r2SCANh predicts that ordered HgAl$_{0.5}$Ga$_{1.5}$Se$_2$Te$_2$ [C2, #5] (remark: doubtful: it includes the strain energy of another functional's geometry) has an energy of mixing ΔE$_{mix}$ (reference states: HgGa$_2$Se$_2$Te$_2$ and HgAl$_2$Se$_2$Te$_2$, both in space group C2) of 0.968 meV per atom.